We ran SOGGA11 on Ti2InS (R3m) and found that its calculated band gap is 0.0 eV.
When PbGe2Si5 (I-42m) is calculated with AM05, the lowest zone-centre optic mode frequency (negative when imaginary) is 70.03 1/cm.
When Fe4RuIrAl6 (I4/mmm) is calculated with r2SCAN (remark: doubtful), the E_form is -0.4 eV atom⁻¹.
When GaAlBN3 (Imm2) is calculated with r2SCAN, the lowest zone-centre optic mode frequency (negative when imaginary) is 209.0 1/cm.